Relaxed structures from a DFT study of the etch step (*O)SiF3 + HF(g) + MeOH(g) → *OH + CH3OH(g) + SiF4(g) (HF breaking the last Si-O back bond, with MeOH as the proton's relay; once the site has reacted with 1 HF) on α-quartz SiO2(0001) with 9.7 geminal silanols per nm²

They can include metastable forms, forms that only their symmetry keeps from distorting, and reference structures, such as a clean host or a free molecule. Many lattices were held, and may come from another functional. Learned potentials proposed many of the starting structures, and made any amorphous part.

A slab (1 C, 4 F, 32 H, 83 O and 35 Si atoms), relaxed in r2SCAN+rVV10 with the first 56 atoms held:
155
Lattice="12.8783 0 0 -6.4392 11.153 0 0 0 27.5" pbc="T T F"
O 4.898 0.035 6
H 0.004 0.703 6.009
O 0.299 1.628 6
H 8.283 2.296 6.009
O 8.578 3.221 6
H 3.683 3.89 6.009
O 3.978 4.815 6
H -0.916 5.483 6.009
O -0.621 6.408 6
H 7.363 7.076 6.009
O 7.658 8.001 6
H 2.764 8.669 6.009
O 3.058 9.595 6
H -1.836 10.263 6.009
H 6.634 0.006 6.192
H 2.035 1.599 6.192
H 10.314 3.192 6.192
H 5.714 4.786 6.192
H 1.115 6.379 6.192
H -3.484 7.972 6.192
H 4.794 9.565 6.192
O 7.541 0.274 6.441
O 2.942 1.867 6.441
O -1.658 3.46 6.441
O 6.621 5.053 6.441
O 2.022 6.647 6.441
O -2.578 8.24 6.441
O 5.701 9.833 6.441
Si 4.106 0.968 7.098
Si -0.493 2.562 7.098
Si 7.786 4.155 7.098
Si 3.187 5.748 7.098
Si -1.413 7.341 7.098
Si 6.866 8.935 7.098
Si 2.267 10.528 7.098
O 9.677 0.513 7.697
O 5.077 2.107 7.697
O 0.478 3.7 7.697
O 8.757 5.293 7.697
O 4.157 6.887 7.697
O -0.442 8.48 7.697
O -5.042 10.073 7.697
O -0.869 1.538 8.291
O 7.41 3.131 8.291
O 2.81 4.724 8.291
O -1.789 6.317 8.291
O 6.49 7.911 8.291
O 1.891 9.504 8.291
O -2.709 11.097 8.291
Si 10.744 0.739 8.89
Si 6.144 2.333 8.89
Si 1.545 3.926 8.89
Si -3.054 5.519 8.89
Si 5.225 7.113 8.89
Si 0.625 8.706 8.89
Si -3.974 10.299 8.89
O -3.458 8.875 9.421
O 6.597 0.909 9.496
O 2.044 2.514 9.507
O 10.305 4.104 9.474
O 5.7 5.695 9.483
O 1.085 7.282 9.493
O 4.788 10.482 9.509
O 10.044 1.58 10.08
O 5.484 3.168 10.103
O 0.851 4.745 10.085
O 9.136 6.386 10.093
O 4.533 7.944 10.09
O -0.056 9.534 10.094
O -4.641 11.12 10.11
Si 1.758 1.467 10.708
Si 10.016 3.074 10.685
Si 5.431 4.664 10.698
Si 0.823 6.234 10.697
Si -3.671 7.896 10.683
Si 4.479 9.434 10.701
Si -0.121 11.022 10.703
O 0.285 1.67 11.34
O 8.569 3.328 11.348
O 4.855 0.044 11.371
O 3.969 4.836 11.357
O -0.604 6.39 11.416
O 7.847 8.331 11.447
O 3.022 9.666 11.354
O -2.461 8.116 11.705
O 7.44 0.106 11.842
O -1.718 3.299 11.799
O 6.565 4.939 11.82
O 1.966 6.451 11.812
O 2.867 1.637 11.878
O 5.602 9.614 11.856
Si 4.175 0.946 12.526
Si -0.422 2.613 12.452
Si 7.877 4.265 12.474
Si 3.242 5.746 12.48
Si -1.279 7.383 12.501
Si 2.322 10.599 12.48
Si 6.878 8.933 12.56
O 9.807 0.585 12.945
O 5.25 2.039 13.038
O 0.655 3.693 12.959
O 8.934 5.357 13.008
O 4.258 6.854 13.018
O -0.187 8.452 13.018
O 6.506 7.827 13.643
O -5.43 10.196 13.556
O 7.426 3.382 13.748
O 3.758 0.054 13.843
O -0.853 1.755 13.751
O 2.828 4.876 13.776
O -1.793 6.59 13.805
O 1.945 9.756 13.806
F -3.678 8.7 13.962
H 6.625 10.608 13.969
Si 10.766 0.857 14.227
Si 6.21 2.47 14.275
Si 1.562 4.007 14.263
Si -2.98 5.602 14.305
Si 5.201 7.147 14.302
Si 0.74 8.794 14.304
H 3.994 0.504 14.684
O -2.113 4.308 14.792
O 5.115 10.699 14.762
O 2.307 2.731 14.942
O 1.541 7.528 14.932
O 7.013 1.263 15.006
Si -4.282 9.775 14.999
H 4.722 9.83 15.034
H 1.867 1.906 15.19
H 4.301 3.14 15.214
H 10.333 3.515 15.158
H -0.305 4.727 15.234
H 5.465 5.007 15.219
O 5.786 5.931 15.152
H 1.111 6.685 15.177
O 4.378 8.223 15.23
H 8.937 1.535 15.317
O 9.905 1.67 15.343
O 5.249 3.358 15.262
O 0.66 4.888 15.297
H 3.42 8.041 15.262
H 8.152 6.492 15.414
O -0.144 9.607 15.403
F 1.805 0.121 15.539
H 6.513 0.591 15.499
H -1.072 9.352 15.503
O 9.044 6.151 15.552
F 7.54 8.939 15.847
F -2.967 9.626 15.989
O 4.577 0.805 16.43
H -2.195 11.058 16.571
H 4.596 2.569 17.467
C 4.137 1.587 17.551
H 3.047 1.688 17.551
H 4.46 1.12 18.485

A slab (1 C, 4 F, 32 H, 83 O and 35 Si atoms), relaxed in r2SCAN+rVV10 with the first 56 atoms held:
155
Lattice="12.8783 0 0 -6.4392 11.153 0 0 0 27.5" pbc="T T F"
O 4.898 0.035 6
H 0.004 0.703 6.009
O 0.299 1.628 6
H 8.283 2.296 6.009
O 8.578 3.221 6
H 3.683 3.89 6.009
O 3.978 4.815 6
H -0.916 5.483 6.009
O -0.621 6.408 6
H 7.363 7.076 6.009
O 7.658 8.001 6
H 2.764 8.669 6.009
O 3.058 9.595 6
H -1.836 10.263 6.009
H 6.634 0.006 6.192
H 2.035 1.599 6.192
H 10.314 3.192 6.192
H 5.714 4.786 6.192
H 1.115 6.379 6.192
H -3.484 7.972 6.192
H 4.794 9.565 6.192
O 7.541 0.274 6.441
O 2.942 1.867 6.441
O -1.658 3.46 6.441
O 6.621 5.053 6.441
O 2.022 6.647 6.441
O -2.578 8.24 6.441
O 5.701 9.833 6.441
Si 4.106 0.968 7.098
Si -0.493 2.562 7.098
Si 7.786 4.155 7.098
Si 3.187 5.748 7.098
Si -1.413 7.341 7.098
Si 6.866 8.935 7.098
Si 2.267 10.528 7.098
O 9.677 0.513 7.697
O 5.077 2.107 7.697
O 0.478 3.7 7.697
O 8.757 5.293 7.697
O 4.157 6.887 7.697
O -0.442 8.48 7.697
O -5.042 10.073 7.697
O -0.869 1.538 8.291
O 7.41 3.131 8.291
O 2.81 4.724 8.291
O -1.789 6.317 8.291
O 6.49 7.911 8.291
O 1.891 9.504 8.291
O -2.709 11.097 8.291
Si 10.744 0.739 8.89
Si 6.144 2.333 8.89
Si 1.545 3.926 8.89
Si -3.054 5.519 8.89
Si 5.225 7.113 8.89
Si 0.625 8.706 8.89
Si -3.974 10.299 8.89
O 6.648 0.916 9.469
O 2.057 2.529 9.53
O 10.303 4.108 9.5
O 5.698 5.691 9.477
O 1.078 7.291 9.516
O -3.49 8.879 9.463
O 4.78 10.467 9.472
O 10.049 1.573 10.086
O 5.477 3.163 10.104
O 0.851 4.757 10.087
O 9.125 6.378 10.087
O 4.505 7.933 10.077
O -0.06 9.548 10.084
O -4.643 11.141 10.092
Si 1.765 1.47 10.724
Si 10.006 3.064 10.698
Si 5.43 4.664 10.693
Si 0.807 6.239 10.714
Si -3.763 7.879 10.701
Si 4.445 9.43 10.666
Si -0.103 11.042 10.673
O 4.868 0.126 11.294
O 0.285 1.697 11.332
O 2.967 9.676 11.274
O 8.549 3.292 11.353
O 3.972 4.854 11.364
O -0.643 6.399 11.411
O 7.709 8.21 11.426
O -1.75 3.267 11.844
O 6.569 4.937 11.809
O 1.952 6.456 11.842
O -2.588 8.102 11.783
O 5.518 9.629 11.841
O 7.423 0.119 11.852
O 2.855 1.645 11.919
Si 2.323 10.592 12.44
Si 4.208 0.975 12.495
Si -0.433 2.592 12.467
Si 7.874 4.258 12.465
Si 3.262 5.776 12.485
Si -1.34 7.385 12.49
Si 6.879 9.08 12.513
O 9.821 0.549 12.931
O -0.218 8.456 12.944
O 5.229 2.136 13.001
O 0.613 3.706 12.982
O 8.964 5.335 12.963
O 4.311 6.872 13.012
O -5.126 10.338 13.038
H -5.637 10.968 13.563
O -0.817 1.675 13.75
O 1.944 9.714 13.749
O -2.427 11.104 13.748
O 7.414 3.429 13.774
O 2.818 4.906 13.785
O -1.836 6.649 13.839
O 6.477 8.153 13.775
Si 10.752 0.835 14.234
Si 0.651 8.874 14.241
Si 6.184 2.505 14.259
Si 1.518 4.081 14.266
Si -3.014 5.624 14.295
Si 5.248 7.248 14.288
H 3.709 0.312 14.6
H -1.147 10.082 14.581
O -2.12 4.364 14.821
O 4.958 10.7 14.933
O 6.967 1.288 14.992
O 2.202 2.789 15.007
O 5.999 6 14.991
H 6.611 0.382 15.103
H 10.343 3.521 15.099
O 1.301 7.684 15.118
H 4.545 9.835 15.13
O -0.347 9.86 15.111
H 8.924 1.661 15.225
O 9.888 1.804 15.235
H -0.359 4.808 15.199
H 5.592 5.134 15.188
H 0.9 6.798 15.238
H 4.309 3.21 15.255
O 5.263 3.381 15.301
O 0.604 4.995 15.262
H 7.957 6.218 15.309
H 3.344 7.911 15.279
O 4.297 8.107 15.31
H 1.64 2.113 15.402
O 8.918 6.201 15.464
F -3.536 9.16 15.61
F 1.366 0.051 15.954
O 4.12 0.379 16.462
F 6.983 8.868 16.54
Si -4.639 9.794 16.509
H -1.597 10.893 16.553
H 3.367 2.018 17.408
C 4.163 1.291 17.568
H 5.12 1.819 17.602
F -4.144 9.948 17.986
H 3.984 0.763 18.509

A slab (1 C, 4 F, 32 H, 83 O and 35 Si atoms), relaxed in r2SCAN+rVV10 with the first 56 atoms held:
155
Lattice="12.8783 0 0 -6.4392 11.153 0 0 0 27.5" pbc="T T F"
O 4.898 0.035 6
H 0.004 0.703 6.009
O 0.299 1.628 6
H 8.283 2.296 6.009
O 8.578 3.221 6
H 3.683 3.89 6.009
O 3.978 4.815 6
H -0.916 5.483 6.009
O -0.621 6.408 6
H 7.363 7.076 6.009
O 7.658 8.001 6
H 2.764 8.669 6.009
O 3.058 9.595 6
H -1.836 10.263 6.009
H 6.634 0.006 6.192
H 2.035 1.599 6.192
H 10.314 3.192 6.192
H 5.714 4.786 6.192
H 1.115 6.379 6.192
H -3.484 7.972 6.192
H 4.794 9.565 6.192
O 7.541 0.274 6.441
O 2.942 1.867 6.441
O -1.658 3.46 6.441
O 6.621 5.053 6.441
O 2.022 6.647 6.441
O -2.578 8.24 6.441
O 5.701 9.833 6.441
Si 4.106 0.968 7.098
Si -0.493 2.562 7.098
Si 7.786 4.155 7.098
Si 3.187 5.748 7.098
Si -1.413 7.341 7.098
Si 6.866 8.935 7.098
Si 2.267 10.528 7.098
O 9.677 0.513 7.697
O 5.077 2.107 7.697
O 0.478 3.7 7.697
O 8.757 5.293 7.697
O 4.157 6.887 7.697
O -0.442 8.48 7.697
O -5.042 10.073 7.697
O -0.869 1.538 8.291
O 7.41 3.131 8.291
O 2.81 4.724 8.291
O -1.789 6.317 8.291
O 6.49 7.911 8.291
O 1.891 9.504 8.291
O -2.709 11.097 8.291
Si 10.744 0.739 8.89
Si 6.144 2.333 8.89
Si 1.545 3.926 8.89
Si -3.054 5.519 8.89
Si 5.225 7.113 8.89
Si 0.625 8.706 8.89
Si -3.974 10.299 8.89
O 6.618 0.908 9.48
O 2.046 2.523 9.515
O 10.301 4.11 9.51
O 5.714 5.694 9.469
O 1.086 7.287 9.497
O -3.485 8.887 9.482
O 4.796 10.467 9.461
O 10.058 1.573 10.09
O 5.482 3.164 10.102
O 0.856 4.765 10.092
O 9.136 6.384 10.091
O 4.503 7.929 10.074
O -0.07 9.535 10.089
O -4.655 11.141 10.085
Si 4.438 9.429 10.646
Si 1.745 1.472 10.708
Si 10.013 3.062 10.709
Si 5.442 4.666 10.685
Si 0.83 6.254 10.714
Si -3.744 7.879 10.717
Si -0.139 11.029 10.682
O 2.95 9.689 11.215
O 4.83 0.089 11.311
O 0.269 1.688 11.328
O 3.978 4.855 11.333
O 8.552 3.273 11.362
O 7.723 8.203 11.445
O -0.59 6.463 11.452
O 6.579 4.932 11.802
O 1.992 6.487 11.815
O -2.573 8.1 11.804
O 5.498 9.615 11.841
O 7.39 0.095 11.859
O 2.837 1.658 11.896
O -1.739 3.268 11.854
Si 2.302 10.569 12.404
Si 4.155 0.955 12.496
Si -0.43 2.576 12.486
Si 7.864 4.228 12.477
Si 3.28 5.774 12.464
Si -1.332 7.398 12.549
Si 6.862 9.065 12.506
O 9.796 0.53 12.898
O 5.217 2.039 13.037
O 0.642 3.644 13.027
O 8.957 5.292 12.99
O 4.351 6.858 12.98
O -5.178 10.384 12.987
O -0.3 8.506 13.122
H -5.754 11.082 13.338
O -0.837 1.599 13.723
O 2.837 4.893 13.742
O 1.997 9.651 13.696
O 3.811 0.002 13.76
O 7.374 3.388 13.763
O -1.83 6.58 13.843
O 6.474 8.174 13.793
Si 10.702 0.818 14.207
Si 6.166 2.455 14.288
Si 1.579 4.04 14.293
Si -2.987 5.541 14.308
Si 5.259 7.226 14.273
Si 0.769 8.797 14.304
F -3.638 8.828 14.503
O -2.071 4.282 14.791
Si -3.428 10.34 14.861
O 6.989 1.254 14.996
O 6.004 5.981 14.981
O 1.478 7.507 14.967
H 4.455 9.759 15.026
O 4.846 10.664 14.961
O 2.274 2.798 15.064
H 10.379 3.465 15.12
H 1.054 6.632 15.137
H 6.669 0.349 15.202
H 8.883 1.64 15.222
O 9.852 1.776 15.22
H -0.295 4.78 15.238
H 5.594 5.117 15.184
H 4.283 3.156 15.301
O 5.241 3.335 15.311
O 0.663 4.99 15.261
H 3.348 7.832 15.272
O 4.292 8.09 15.279
H 8.024 6.181 15.362
O 0.104 9.794 15.416
O 8.971 6.054 15.525
F -4.71 11.024 15.455
H 1.778 2.439 15.842
H -0.741 9.596 15.839
F -2.459 10.264 16.127
H 5.707 10.954 16.482
F 0.858 2.131 17.113
H 0.355 1.256 17.199
O 12.468 0.1 17.359
H 10.676 1.109 17.759
C 11.324 0.343 18.193
H 4.322 10.57 18.332
H 11.7 0.683 19.157

A slab (1 C, 4 F, 32 H, 83 O and 35 Si atoms), relaxed in r2SCAN+rVV10 with the first 56 atoms held:
155
Lattice="12.8783 0 0 -6.4392 11.153 0 0 0 27.5" pbc="T T F"
O 4.898 0.035 6
H 0.004 0.703 6.009
O 0.299 1.628 6
H 8.283 2.296 6.009
O 8.578 3.221 6
H 3.683 3.89 6.009
O 3.978 4.815 6
H -0.916 5.483 6.009
O -0.621 6.408 6
H 7.363 7.076 6.009
O 7.658 8.001 6
H 2.764 8.669 6.009
O 3.058 9.595 6
H -1.836 10.263 6.009
H 6.634 0.006 6.192
H 2.035 1.599 6.192
H 10.314 3.192 6.192
H 5.714 4.786 6.192
H 1.115 6.379 6.192
H -3.484 7.972 6.192
H 4.794 9.565 6.192
O 7.541 0.274 6.441
O 2.942 1.867 6.441
O -1.658 3.46 6.441
O 6.621 5.053 6.441
O 2.022 6.647 6.441
O -2.578 8.24 6.441
O 5.701 9.833 6.441
Si 4.106 0.968 7.098
Si -0.493 2.562 7.098
Si 7.786 4.155 7.098
Si 3.187 5.748 7.098
Si -1.413 7.341 7.098
Si 6.866 8.935 7.098
Si 2.267 10.528 7.098
O 9.677 0.513 7.697
O 5.077 2.107 7.697
O 0.478 3.7 7.697
O 8.757 5.293 7.697
O 4.157 6.887 7.697
O -0.442 8.48 7.697
O -5.042 10.073 7.697
O -0.869 1.538 8.291
O 7.41 3.131 8.291
O 2.81 4.724 8.291
O -1.789 6.317 8.291
O 6.49 7.911 8.291
O 1.891 9.504 8.291
O -2.709 11.097 8.291
Si 10.744 0.739 8.89
Si 6.144 2.333 8.89
Si 1.545 3.926 8.89
Si -3.054 5.519 8.89
Si 5.225 7.113 8.89
Si 0.625 8.706 8.89
Si -3.974 10.299 8.89
O 6.635 0.914 9.477
O 2.045 2.522 9.515
O 10.292 4.105 9.501
O 5.708 5.692 9.472
O 1.083 7.288 9.5
O -3.477 8.889 9.481
O 4.796 10.471 9.472
O 10.052 1.573 10.088
O 5.475 3.165 10.1
O 0.851 4.764 10.089
O 9.144 6.383 10.094
O 4.502 7.93 10.073
O -0.066 9.54 10.088
O -4.659 11.136 10.086
Si 1.731 1.467 10.705
Si 10.007 3.063 10.704
Si 5.435 4.665 10.688
Si 0.815 6.252 10.712
Si -3.746 7.88 10.716
Si 4.451 9.428 10.659
Si -0.113 11.035 10.68
O 2.965 9.683 11.237
O 4.853 0.116 11.303
O 0.256 1.695 11.315
O 8.549 3.275 11.367
O 3.975 4.861 11.351
O -0.614 6.458 11.435
O 7.712 8.19 11.423
O -1.742 3.285 11.841
O 6.574 4.931 11.805
O 1.968 6.476 11.825
O -2.589 8.106 11.821
O 5.518 9.598 11.847
O 7.415 0.104 11.856
O 2.824 1.655 11.894
Si 2.325 10.576 12.423
Si 4.177 1.003 12.463
Si -0.434 2.591 12.468
Si 7.867 4.242 12.474
Si 3.272 5.792 12.468
Si -1.333 7.405 12.54
Si 6.878 9.042 12.517
O 9.825 0.535 12.907
O 5.208 2.155 12.951
O 0.646 3.675 12.983
O 8.958 5.308 12.983
O 4.326 6.885 12.987
O -5.124 10.305 13.037
O -0.266 8.497 13.072
O -0.829 1.677 13.745
O 1.988 9.664 13.713
H -5.62 10.841 13.673
O 3.919 0.085 13.772
O 7.381 3.412 13.779
O 2.837 4.922 13.768
O -1.823 6.588 13.842
O 6.496 8.117 13.788
Si 10.764 0.798 14.211
Si 6.186 2.428 14.213
Si 1.558 4.069 14.257
Si -2.991 5.56 14.303
Si 5.253 7.218 14.278
Si 0.736 8.819 14.302
O 6.986 1.163 14.821
O -2.094 4.289 14.797
O 5.995 5.936 14.944
O 5.01 10.653 14.854
H 6.596 0.274 14.988
O 2.298 2.811 14.997
O 1.455 7.556 15.017
H 10.36 3.461 15.101
H 4.58 9.817 15.116
H 8.914 1.542 15.187
O 9.873 1.709 15.243
H -0.329 4.767 15.201
H 5.546 5.124 15.222
H 1.016 6.701 15.208
F -3.126 9.167 15.248
Si -3.077 10.722 15.16
H 4.298 3.06 15.267
O 0.633 4.952 15.269
H 8.012 6.208 15.329
H 3.368 7.852 15.303
O 4.323 8.053 15.331
O -0.123 9.756 15.321
H 1.771 2.118 15.413
O 5.264 3.148 15.381
F 1.911 0.124 15.489
O 8.957 6.084 15.509
F 4.238 0.166 16.328
H 0.164 9.917 16.25
H 5.763 2.172 17.033
H 8.074 2.697 17.069
F 0.609 10.722 17.611
H 6.703 0.502 17.682
O 6.283 1.885 17.803
C 7.401 2.78 17.928
H 7.049 3.809 18.023
H 7.937 2.494 18.831

A slab (1 C, 4 F, 32 H, 83 O and 35 Si atoms), relaxed in r2SCAN+rVV10 with the first 56 atoms held:
155
Lattice="12.8783 0 0 -6.4392 11.153 0 0 0 27.5" pbc="T T F"
O 4.898 0.035 6
H 0.004 0.703 6.009
O 0.299 1.628 6
H 8.283 2.296 6.009
O 8.578 3.221 6
H 3.683 3.89 6.009
O 3.978 4.815 6
H -0.916 5.483 6.009
O -0.621 6.408 6
H 7.363 7.076 6.009
O 7.658 8.001 6
H 2.764 8.669 6.009
O 3.058 9.595 6
H -1.836 10.263 6.009
H 6.634 0.006 6.192
H 2.035 1.599 6.192
H 10.314 3.192 6.192
H 5.714 4.786 6.192
H 1.115 6.379 6.192
H -3.484 7.972 6.192
H 4.794 9.565 6.192
O 7.541 0.274 6.441
O 2.942 1.867 6.441
O -1.658 3.46 6.441
O 6.621 5.053 6.441
O 2.022 6.647 6.441
O -2.578 8.24 6.441
O 5.701 9.833 6.441
Si 4.106 0.968 7.098
Si -0.493 2.562 7.098
Si 7.786 4.155 7.098
Si 3.187 5.748 7.098
Si -1.413 7.341 7.098
Si 6.866 8.935 7.098
Si 2.267 10.528 7.098
O 9.677 0.513 7.697
O 5.077 2.107 7.697
O 0.478 3.7 7.697
O 8.757 5.293 7.697
O 4.157 6.887 7.697
O -0.442 8.48 7.697
O -5.042 10.073 7.697
O -0.869 1.538 8.291
O 7.41 3.131 8.291
O 2.81 4.724 8.291
O -1.789 6.317 8.291
O 6.49 7.911 8.291
O 1.891 9.504 8.291
O -2.709 11.097 8.291
Si 10.744 0.739 8.89
Si 6.144 2.333 8.89
Si 1.545 3.926 8.89
Si -3.054 5.519 8.89
Si 5.225 7.113 8.89
Si 0.625 8.706 8.89
Si -3.974 10.299 8.89
O 6.633 0.91 9.473
O 2.05 2.516 9.496
O 10.297 4.109 9.508
O 5.708 5.693 9.476
O 1.077 7.282 9.495
O -3.494 8.883 9.477
O 4.798 10.469 9.463
O 10.052 1.57 10.087
O 5.478 3.16 10.104
O 0.858 4.754 10.093
O 9.132 6.383 10.092
O 4.53 7.939 10.089
O -0.065 9.536 10.088
O -4.651 11.133 10.097
Si 1.743 1.477 10.695
Si 10.002 3.059 10.705
Si 5.431 4.662 10.69
Si 0.823 6.244 10.709
Si -3.728 7.877 10.718
Si 4.47 9.442 10.663
Si -0.127 11.032 10.674
O 4.834 0.104 11.278
O 0.265 1.692 11.306
O 8.536 3.27 11.344
O 3.966 4.851 11.335
O 2.998 9.694 11.269
O -0.603 6.422 11.44
O 7.765 8.222 11.491
O 6.563 4.916 11.816
O 1.978 6.483 11.812
O -2.537 8.1 11.777
O 5.576 9.66 11.821
O 7.398 0.088 11.854
O 2.831 1.661 11.885
O -1.752 3.262 11.85
Si 2.313 10.586 12.432
Si 4.126 0.908 12.485
Si -0.437 2.573 12.471
Si 7.845 4.196 12.481
Si 3.26 5.764 12.467
Si -1.326 7.367 12.538
Si 6.858 9.023 12.551
O 9.771 0.576 12.927
O 0.624 3.658 13.001
O 8.936 5.257 13.007
O 4.317 6.853 12.994
O 5.176 1.951 13.113
O -0.275 8.462 13.095
O -5.196 10.348 13.182
H -5.817 11.044 13.477
O -0.816 1.586 13.702
O 7.361 3.318 13.743
O 2.814 4.881 13.742
O 1.982 9.671 13.722
O -2.73 11.028 13.652
O -1.846 6.557 13.828
O 6.424 8.129 13.802
Si 10.742 0.784 14.219
F -3.844 8.629 14.22
Si 6.162 2.403 14.317
Si 1.55 4.029 14.282
Si -2.991 5.51 14.31
Si 5.219 7.179 14.305
Si 0.756 8.794 14.299
Si -3.71 10.166 14.578
O -2.062 4.255 14.782
O 4.941 10.596 14.814
O 2.215 2.753 15.017
O 6.001 5.926 14.956
O 1.474 7.518 14.984
O 6.972 1.215 15.06
H 10.407 3.436 15.132
H 4.5 9.775 15.105
H 6.658 0.293 15.194
H -0.315 4.769 15.23
H 5.596 5.062 15.178
H 1.045 6.648 15.16
H 8.956 1.593 15.287
O 9.923 1.72 15.281
O 5.266 3.329 15.329
O 0.645 4.969 15.268
H 3.323 7.787 15.321
H 4.319 3.108 15.36
H 8.033 6.153 15.373
O 4.276 8.003 15.351
O -0.002 9.76 15.381
O 8.976 6.004 15.542
F -4.749 10.92 15.504
H -0.944 9.6 15.559
F -2.641 9.882 15.823
H 1.901 2.487 15.911
H 4.01 0.146 16.918
O 4.094 1.076 17.18
H 2.765 1.657 17.48
F 1.885 2.093 17.517
H 6.102 0.863 17.681
C 5.171 1.228 18.119
H 5.268 2.294 18.315
H 4.956 0.699 19.05

A slab (1 C, 4 F, 32 H, 83 O and 35 Si atoms), relaxed in r2SCAN+rVV10 with the first 56 atoms held:
155
Lattice="12.8783 0 0 -6.4392 11.153 0 0 0 27.5" pbc="T T F"
O 4.898 0.035 6
H 0.004 0.703 6.009
O 0.299 1.628 6
H 8.283 2.296 6.009
O 8.578 3.221 6
H 3.683 3.89 6.009
O 3.978 4.815 6
H -0.916 5.483 6.009
O -0.621 6.408 6
H 7.363 7.076 6.009
O 7.658 8.001 6
H 2.764 8.669 6.009
O 3.058 9.595 6
H -1.836 10.263 6.009
H 6.634 0.006 6.192
H 2.035 1.599 6.192
H 10.314 3.192 6.192
H 5.714 4.786 6.192
H 1.115 6.379 6.192
H -3.484 7.972 6.192
H 4.794 9.565 6.192
O 7.541 0.274 6.441
O 2.942 1.867 6.441
O -1.658 3.46 6.441
O 6.621 5.053 6.441
O 2.022 6.647 6.441
O -2.578 8.24 6.441
O 5.701 9.833 6.441
Si 4.106 0.968 7.098
Si -0.493 2.562 7.098
Si 7.786 4.155 7.098
Si 3.187 5.748 7.098
Si -1.413 7.341 7.098
Si 6.866 8.935 7.098
Si 2.267 10.528 7.098
O 9.677 0.513 7.697
O 5.077 2.107 7.697
O 0.478 3.7 7.697
O 8.757 5.293 7.697
O 4.157 6.887 7.697
O -0.442 8.48 7.697
O -5.042 10.073 7.697
O -0.869 1.538 8.291
O 7.41 3.131 8.291
O 2.81 4.724 8.291
O -1.789 6.317 8.291
O 6.49 7.911 8.291
O 1.891 9.504 8.291
O -2.709 11.097 8.291
Si 10.744 0.739 8.89
Si 6.144 2.333 8.89
Si 1.545 3.926 8.89
Si -3.054 5.519 8.89
Si 5.225 7.113 8.89
Si 0.625 8.706 8.89
Si -3.974 10.299 8.89
O 6.633 0.911 9.475
O 2.05 2.516 9.497
O 10.297 4.109 9.508
O 5.708 5.693 9.477
O 1.078 7.283 9.496
O -3.492 8.883 9.477
O 4.8 10.469 9.462
O 10.052 1.569 10.087
O 5.477 3.16 10.104
O 0.858 4.754 10.093
O 9.132 6.383 10.093
O 4.53 7.939 10.089
O -0.065 9.535 10.088
O -4.651 11.132 10.097
Si 1.741 1.476 10.695
Si 10.001 3.058 10.704
Si 5.43 4.661 10.689
Si 0.822 6.244 10.709
Si -3.728 7.878 10.718
Si 4.47 9.442 10.663
Si -0.128 11.032 10.676
O 4.833 0.102 11.279
O 0.264 1.691 11.307
O 8.534 3.269 11.343
O 3.964 4.851 11.334
O 2.997 9.696 11.267
O -0.605 6.422 11.437
O 7.765 8.223 11.49
O 6.559 4.914 11.818
O 1.976 6.482 11.815
O -2.539 8.1 11.78
O 5.575 9.659 11.822
O 7.396 0.087 11.857
O 2.83 1.661 11.884
O -1.755 3.261 11.851
Si 2.312 10.585 12.432
Si 4.124 0.909 12.484
Si -0.44 2.573 12.471
Si 7.844 4.195 12.48
Si 3.258 5.763 12.467
Si -1.327 7.365 12.538
Si 6.859 9.025 12.55
O 9.769 0.575 12.929
O 0.62 3.659 13.002
O 8.935 5.256 13.006
O 4.314 6.852 12.995
O 5.174 1.955 13.11
O -0.275 8.459 13.096
O -5.196 10.347 13.183
H -5.818 11.041 13.48
O -0.818 1.587 13.703
O 7.362 3.316 13.743
O 2.813 4.877 13.74
O 1.985 9.666 13.721
O -2.732 11.034 13.656
O -1.846 6.554 13.828
O 6.426 8.127 13.8
Si 10.741 0.782 14.219
F -3.838 8.634 14.234
Si 6.161 2.402 14.315
Si 1.548 4.028 14.281
Si -2.991 5.505 14.308
Si 5.221 7.178 14.303
Si 0.758 8.79 14.298
Si -3.705 10.172 14.588
O -2.062 4.25 14.779
O 4.942 10.595 14.815
O 2.21 2.751 15.018
O 6 5.925 14.955
O 1.475 7.516 14.985
O 6.967 1.215 15.061
H 10.406 3.432 15.129
H 4.503 9.772 15.102
H 6.659 0.29 15.188
H -0.315 4.772 15.229
H 5.594 5.06 15.171
H 1.046 6.646 15.16
H 8.954 1.59 15.285
O 9.922 1.714 15.284
O 5.266 3.329 15.327
O 0.645 4.97 15.269
H 3.327 7.788 15.322
H 4.319 3.106 15.361
H 8.033 6.145 15.372
O 4.28 8.004 15.351
O 0.002 9.76 15.38
O 8.976 5.994 15.542
F -4.751 10.922 15.507
H -0.939 9.601 15.562
F -2.633 9.901 15.832
H 1.887 2.48 15.908
H 4.036 0.173 16.932
O 4.082 1.108 17.182
H 2.74 1.655 17.471
F 1.853 2.077 17.507
H 6.104 1.033 17.666
C 5.153 1.327 18.114
H 5.174 2.395 18.321
H 4.984 0.775 19.042
